- Hf5ZrC3N3 (space group Amm2), S substituting for N (next to 5 Hf and 1 Zr), 16.7% S: r²SCAN cell length a 4.650 angstrom, cell parameter along the b axis 4.649 angstrom, c-axis length 13.98 angstrom, mean distance between the dopant and its 6 nearest neighbours 2.479 angstrom, volumetric strain based on volume per atom 3.801 %
- L10 VIr, Zn substituting for vanadium, on 1 of 16 sublattice sites: r²SCAN cell length a 2.746 angstrom, c-axis length 3.620 angstrom, mean distance between the dopant and its 12 nearest neighbours 2.704 angstrom, volumetric strain based on volume per atom -0.007 %
- V2Fe3Pt3 (space group Pmmm): r²SCAN (remark: doubtful) cell length a 3.775 angstrom, cell parameter along the b axis 3.818 angstrom, c-axis length 7.570 angstrom
- CaAg2Se2 (space group P-3m1), Sr substituting for Ca, on 1 of 6 sublattice sites: r²SCAN cell length a 4.354 angstrom, c-axis length 7.148 angstrom, mean distance between the dopant and its 6 nearest neighbours 3.070 angstrom, volumetric strain based on volume per atom 1.196 %
- LiNi14Au5 (space group I4/m): PBEsol cell length a 8.129 angstrom, c-axis length 7.310 angstrom
- Ga2Al3N3P2 (space group R3m): r²SCAN cell length a 3.400 angstrom, c-axis length 42.59 angstrom
- Ag3Cu2 (space group I4/mmm), Ni substituting for Cu, on 1 of 10 sublattice sites: r²SCAN cell length a 2.858 angstrom, c-axis length 18.25 angstrom, mean distance between the dopant and its 12 nearest neighbours 2.652 angstrom, volumetric strain based on volume per atom -0.359 %
- Sr2Pd4Ge3Si (space group P-4m2): r²SCAN cell length a 4.364 angstrom, c-axis length 10.23 angstrom
- ZnGeH6 (space group R-3), Sb substituting for Zn, on 1 of 4 sublattice sites: r²SCAN cell length a 5.000 angstrom, c-axis length 12.25 angstrom, mean distance between the dopant and its 6 nearest neighbours 1.874 angstrom, volumetric strain based on volume per atom 9.704 %
- cuprite (Cu2O), Mo substituting for Cu, on 1 of 32 sublattice sites: r²SCAN cell length a 4.265 angstrom, mean distance between the dopant and its 2 nearest neighbours 2.093 angstrom, volumetric strain based on volume per atom 1.326 %
- Mn2ZnO6 (space group P-31m): r²SCAN cell length a 4.832 angstrom, c-axis length 4.286 angstrom
- W2MoVO8 (space group Cmmm): r²SCAN cell length a 6.659 angstrom, cell parameter along the b axis 6.835 angstrom, c-axis length 5.801 angstrom, crystallographic density Dx 8.082 g cm⁻³, mean nearest-neighbour distance 1.958 angstrom, shortest nearest-neighbor distance 1.925 angstrom
- SrO2 (space group Cmcm), In substituting for Sr, on 1 of 12 sublattice sites: HSE06 cell length a 5.172 angstrom, cell parameter along the b axis 8.112 angstrom, c-axis length 4.895 angstrom, mean distance between the dopant and its 8 nearest neighbours 2.374 angstrom, volumetric strain based on volume per atom -1.399 %
- FrAu3Se2 (space group P-3m1), I substituting for Se, on 1 of 12 sublattice sites: r²SCAN cell length a 6.505 angstrom, mean distance between the dopant and its 3 nearest neighbours 3.124 angstrom, volumetric strain based on volume per atom 2.291 %
- VTe5, sheet: r²SCAN cell length a 3.934 angstrom, cell parameter along the b axis 13.64 angstrom, geometric thickness (center to center of the outermost atoms) 5.029 angstrom
- RbNa2Bi (space group Fm-3m): HSE06 cell length a 8.031 angstrom, crystallographic density Dx 4.366 g cm⁻³, mean nearest-neighbour distance 3.477 angstrom, shortest nearest-neighbor distance 3.477 angstrom
- VGa2O4 (space group Imma): r²SCAN cell length a 5.734 angstrom, cell parameter along the b axis 6.031 angstrom, c-axis length 8.429 angstrom
- MoIr2Co (space group I4/mmm): r²SCAN cell length a 3.832 angstrom, c-axis length 7.498 angstrom
- Ta4AlGe (space group I422), Bi substituting for Ge, 1 in 4: r²SCAN cell length a 6.329 angstrom, c-axis length 5.193 angstrom, mean distance between the dopant and its 10 nearest neighbours 2.799 angstrom, volumetric strain based on volume per atom 2.911 %
- hcp Ni, substitutional Si impurity, on 1 of 36 sublattice sites: r²SCAN cell length a 2.445 angstrom, c-axis length 4.061 angstrom, mean distance between the dopant and its 12 nearest neighbours 2.441 angstrom, volumetric strain based on volume per atom -0.133 %
- BaO3 (space group Aea2), P substituting for O (5-fold site), 8.33% P doping: HSE06 cell length a 6.286 angstrom, cell parameter along the b axis 6.854 angstrom, c-axis length 6.655 angstrom, mean distance between the dopant and its 2 nearest neighbours 1.572 angstrom, volumetric strain based on volume per atom 5.467 %
- Mg15Sc (space group P-6m2), Zn substituting for Mg (site 3 of 5), on 1 of 45 sublattice sites: r²SCAN cell length a 6.374 angstrom, c-axis length 10.21 angstrom, mean distance between the dopant and its 12 nearest neighbours 3.113 angstrom, volumetric strain based on volume per atom -1.096 %
- AsSeCl, sheet: PBEsol cell length a 3.692 angstrom, cell parameter along the b axis 6.411 angstrom, geometric thickness (center to center of the outermost atoms) 3.202 angstrom
- V3Ga2N (space group P4_132), O substituting for N, on 1 of 4 sublattice sites: r²SCAN cell length a 6.563 angstrom, mean distance between the dopant and its 6 nearest neighbours 2.085 angstrom, volumetric strain based on volume per atom 0.262 %
- La5Si3O (space group Fmmm), Sb substituting for Si (9-fold site), on 1 of 12 sublattice sites: r²SCAN cell length a 11.70 angstrom, cell parameter along the b axis 11.49 angstrom, c-axis length 14.26 angstrom, mean dopant–nearest-neighbour distance 3.243 angstrom, volumetric strain based on volume per atom 1.740 %
- MnAl6 (space group Cmcm), Pd substituting for Mn, 1 in 6: r²SCAN cell length a 7.467 angstrom, cell parameter along the b axis 6.441 angstrom, c-axis length 8.781 angstrom, mean distance between the dopant and its 10 nearest neighbours 2.620 angstrom, volumetric strain based on volume per atom 0.924 %
- MgIrAgIn (space group F-43m), Cu substituting for Ag, on 1 of 8 sublattice sites: r²SCAN cell length a 6.465 angstrom, mean distance between the dopant and its 8 nearest neighbours 2.742 angstrom, volumetric strain based on volume per atom -0.904 %
- Ruddlesden–Popper Sr3Ti2O7, Mo substituting for Sr (12-fold site), 16.7% Mo doping: HSE06 cell length a 3.906 angstrom, c-axis length 20.49 angstrom, volumetric strain based on volume per atom 1.654 %
- CsCl-type ScRu, Mn substituting for Sc, on 1 of 16 sublattice sites: r²SCAN cell length a 3.188 angstrom, mean distance between the dopant and its 8 nearest neighbours 2.692 angstrom, volumetric strain based on volume per atom -1.103 %
- LaPt2Zn2 (space group I4/mmm): r²SCAN cell length a 4.036 angstrom, c-axis length 11.91 angstrom
- Zn3V2O8 (space group Cmce), Br substituting for O (4-fold site), 1 in 16: PBEsol cell length a 6.400 angstrom, cell parameter along the b axis 11.71 angstrom, c-axis length 8.308 angstrom, mean distance between the dopant and its 4 nearest neighbours 2.586 angstrom, volumetric strain based on volume per atom 8.543 %
- IrAgGe2 (space group Pmn2_1): PBEsol cell length a 3.684 angstrom, cell parameter along the b axis 5.773 angstrom, c-axis length 6.195 angstrom, crystallographic density Dx 11.22 g cm⁻³, mean nearest-neighbour distance 2.480 angstrom, shortest nearest-neighbor distance 2.473 angstrom